DFT results

- pentatitanium trisilicide (Ti₅Si₃) in P6₃/mcm, hexagonal, migration of the S interstitial, in the slowest direction, within the (001) plane: r2SCAN+rVV10 + harmonic transition-state theory on rescaled r2SCAN geometries and vibrations (remark: not checked against measurements; a lower path may have been missed) log10 of the diffusivity in m²/s (100 °C) -90.2, log10 of the diffusivity in m²/s (400 °C) -52.1, log10 of the diffusivity in m²/s (800 °C) -34.5, activation energy of diffusion (Arrhenius slope at 400 °C) 6.33 eV, log10 of the diffusion prefactor D0 in m²/s (400 °C) -4.7
- monoclinic gallium oxide, Li-Hf pair (Li_Ga–Hf_Ga), charge 0, spin 1/2, on the Ga site with 6 O at a mean 2.00 Å and the Ga site with 6 O at a mean 2.00 Å, about C1 symmetry: HSE06 hybrid DFT net spin on all the Ga atoms -0.01 electrons, net spin on all the Hf atoms 0.00 electrons, net spin on all the Li atoms 0.00 electrons, net spin on all the O atoms 1.01 electrons
- zinc blende gallium arsenide, Si-Cu pair (Si_Ga–Cu_Ga), charge -1, atom: Si with 4 As at 2.37 to 2.41 Å, part of the defect: r2SCAN ΔSCF (remark: such values missed their lab check; one k-point can split like atoms by about 0.3 eV; the frozen core may make Si's shifts 10 to 20% too large) core-level Si 2p binding-energy shift (relative to Si on Ga's site at charge +1) -0.61 eV, initial-state part of the Si 2p shift (relative to Si on Ga's site at charge +1) -0.59 eV, final-state (screening) part of the Si 2p shift (relative to Si on Ga's site at charge +1) -0.02 eV
- Be-doped Ge (Fd-3m, 6.8×10²⁰ cm⁻³, 1.56 at.% substitutional Be), periodic array of neutral dopants, at the undoped r2SCAN lattice, no spin-orbit coupling, conduction band edge taken at L: LAK on r2SCAN geometries (remark: the same calculation in HSE06 missed its lab check) computed change in the band gap on doping (between the host-like band edges) -0.059 eV